[r2SCAN+rVV10] KPaO3 (Pnma): mean atomic volume = 16 Å³/atom
[r2SCAN+U] LiNi2VO4 (Cmmm): mean atomic volume = 9 Å³/atom
[DFT (r2SCAN)] Pt2CuSi (P4/mmm): mean atomic volume = 14 Å³/atom
[DFT (r2SCAN)] Ti5Rh4Cd7 (P4/mmm): mean atomic volume = 18 Å³/atom